Task: estimate the PBEsol result for the neutral Pd vacancy (13-fold site) in CrPd3Ti4 (space group P4/mmm, No. 123) (32-atom simulation cell, with respect to the elemental phases).
Answer: E_f 2.49 eV

Q: What does r2SCAN give for the neutral Rh vacancy in Al3Rh4Ti (space group P4/mmm, No. 123) (32-atom simulation cell, with respect to the elemental phases)?
A: The E_f is 1.79 eV.